{"compound": "Mg2Zn", "space_group": "P-6m2", "method": "BLYP", "remark": "doubtful: it includes the strain energy of another functional's geometry", "energy of formation [eV/atom]": 0.0}
{"compound": "Nb3V2N5", "space_group": "R-3m", "method": "DFT-PBE", "remark": "doubtful: it includes the strain energy of another functional's geometry", "energy of formation [eV/atom]": -1.0}